Simulation summary

Crystal; Method; ΔEf referenced to the same atom in the Si crystal [eV]; Energy difference for the hop (final minus initial) [eV]
Si migration along the Si⁰-Si³⁺-O path at the Si(001)/SiO2 interface under +3.0% strain (model A, entry 37, Si-Si bond length 2.33 Å, Si-O-Si bond angle 143°); PET-MAD (a learned potential); 2.89; 2.09